r²SCAN gives In_i diffusion in monoclinic hafnium(IV) oxide in P21/c, No. 14 (path: the lowest for long-range travel within one plane, charge +1) (remark: not checked against measurements) a migration barrier of 2.17 eV.